First-principles data

Task: estimate the r²SCAN+rVV10 result for Bi$_{2}$CaIn$_{6}$ in No. 12.
Answer: ΔE$_{f}$ -0.17 eV per atom

Q: What does r²SCAN shifted to the HSE06 gap give for CsZn2AsH2 in Cmcm?
A: The long-wavelength index of refraction is 2.21, the electronic dielectric constant is 4.90, the 589 nm refractive index is 2.34, the long-wavelength birefringence is 0.131, the 589 nm birefringence is 0.165 and the Abbe number is 12.

Task: estimate the r²SCAN result for YMg3Pd2 in P6/mmm.
Answer: per-atom electron population of the occupied Y(4d) states 2.1, Y 4d-band center vs. E$_{F}$ (occupied states) -1.72 eV, per-atom electron population of the occupied Pd(4d) states 9.6 and Pd 4d-band center vs. E$_{F}$ (occupied states) -3.24 eV

Q: What does r²SCAN+U+rVV10 shifted to the HSE06 gap give for AuBr$_{8}$Fe$_{2}$Tl in No. 2?
A: The long-wavelength index of refraction is 2.07, the electronic dielectric constant is 4.29, the 589 nm refractive index is 2.26, the long-wavelength birefringence is 0.158, the 589 nm birefringence is 0.234 and the direct absorption onset at α = 1 μm⁻¹ is 2.55 eV.

Task: estimate the r²SCAN result for ScZrPt4Si2 in Amm2.
Answer: imaginary part of the interband dielectric function at 3 eV 18 and imaginary part of the interband dielectric function at 5 eV 9.7

Task: estimate the r²SCAN result for AlCuSc in No. 74.
Answer: closest Cu–Al contact distance 2.57 Å and closest Sc–Cu contact distance 2.97 Å

Q: What does r²SCAN give for LaTa4O12 in Im-3m?
A: The total magnetic moment per atom is 0.06 μB/atom.

Q: What does r²SCAN give for La$_{3}$MnPt$_{8}$ in No. 160?
A: The smallest platinum–platinum separation d$_{min}$ is 2.70 Å, the closest Mn–Pt contact distance is 2.85 Å and the closest La–Pt contact distance is 3.07 Å.

Task: estimate the r²SCAN result for Cm3Re2O10 in C2/m.
Answer: mean Bader volume per curium atom 16.7 Å3, average atomic basin volume of rhenium from Bader analysis 9.4 Å3 and average atomic basin volume of oxygen from Bader analysis 12.2 Å3

Task: estimate the r²SCAN+rVV10 result for AgBi$_{2}$S$_{4}$ in No. 227.
Answer: CIELAB lightness L* 64, a* value 1, b* (CIELAB color) -4 and C* 5

Task: estimate the r²SCAN result for Mn$_{3}$Pt$_{4}$Zn in No. 47.
Answer: Mn-projected spin moment magnitude from a calculation with spin-orbit coupling 4.04 μB and total spin moment (SOC included) 4.79 μB per formula unit

Q: What does r²SCAN give for La2MnNi3P4 in P-4m2?
A: The Ni 3d-band center vs. E$_{F}$ (occupied states) is -2.40 eV, the per-atom electron population of the occupied P(3p) states is 3.7 and the P 3p-band center vs. E$_{F}$ (occupied states) is -4.26 eV.

Task: estimate the r²SCAN result for FeCoP2 in Pmc21.
Answer: product of resistivity and electron mean free path along the least favourable axis 44.7 ×10⁻¹⁶ Ω m² and current spin polarisation P 30 %

Q: What does r²SCAN give for CuLu$_{2}$RbS$_{3}$Se in No. 63?
A: The calculated smallest direct gap is 1.23 eV.

Task: estimate the r²SCAN+rVV10 result for Br$_{10}$Ca$_{3}$Rb$_{4}$ in No. 139.
Answer: conduction-band effective mass 0.39 m_e

Task: estimate the r²SCAN result for Rh$_{2}$Ti$_{3}$Zn in No. 123.
Answer: cell volume per atom 14.9 Å³ per atom

Task: estimate the r²SCAN result for BiF$_{11}$Pd$_{2}$ in No. 140.
Answer: stiffness coefficient c$_{11}$ 126 GPa, stiffness coefficient c$_{12}$ 81.9 GPa, stiffness coefficient c$_{13}$ 60.5 GPa, stiffness coefficient c$_{33}$ 117 GPa, stiffness coefficient c$_{44}$ 45.1 GPa and stiffness coefficient c$_{66}$ 58.1 GPa

Q: What does r²SCAN give for LaIr2Si2 in I4/mmm?
A: The CIELAB lightness L* is 71, the a* value is 0.00, the b* (CIELAB color) is 0.00 and the C* is 0.00.

Q: What does r²SCAN+rVV10 give for C$_{8}$H$_{8}$BrNO$_{2}$ in No. 4?
A: The calculated smallest direct gap is 2.81 eV.

Task: estimate the r²SCAN+rVV10 result for Cs3YU2Se6 in C2/m.
Answer: per-atom electron population of the occupied Cs(5p) states 6.0, VBM-referenced center of mass of the occupied Cs 5p partial DOS -10.09 eV, per-atom electron population of the occupied Y(4d) states 1.7, per-atom electron population of the occupied U(6d) states 2.0, per-atom electron population of the occupied U(5f) states 3.2 and VBM-referenced center of mass of the occupied U 5f partial DOS -0.25 eV

Q: What does r²SCAN give for BaPd$_{2}$S$_{4}$ in No. 11?
A: The stiffness coefficient c$_{11}$ is 86.5 GPa, the stiffness coefficient c$_{12}$ is 42.8 GPa, the stiffness coefficient c$_{13}$ is 43.5 GPa, the stiffness coefficient c$_{22}$ is 97.6 GPa, the stiffness coefficient c$_{23}$ is 32.6 GPa and the stiffness coefficient c$_{33}$ is 64.6 GPa.

Task: estimate the r²SCAN+rVV10 result for SSn$_{3}$Te$_{2}$ in No. 71 (remark: metallic, and in good metals electrons carry most of the heat).
Answer: bulk/shear modulus ratio 1.69, longitudinal sound velocity v$_{L}$ 3.82 km/s, sound velocity v$_{T}$ (shear mode) 2.20 km/s, Debye-averaged speed of sound 2.44 km/s, Debye temperature T$_{D}$ 236 K and κ$_{ph}$,min 0.48 W m-1 K-1

Task: estimate the r²SCAN result for AsN$_{2}$SZr$_{4}$ in No. 187.
Answer: closest Zr–N contact distance 2.30 Å, closest Zr–S contact distance 2.68 Å and closest Zr–As contact distance 2.73 Å

Task: estimate the r²SCAN result for Ir$_{6}$MoTa in No. 123.
Answer: Fermi-level DOS projected onto Ta 5d orbitals (per eV per Ta atom) 0.35, Fermi-level DOS projected onto Mo 4d orbitals (per eV per Mo atom) 0.92 and Fermi-level DOS projected onto Ir 5d orbitals (per eV per Ir atom) 0.39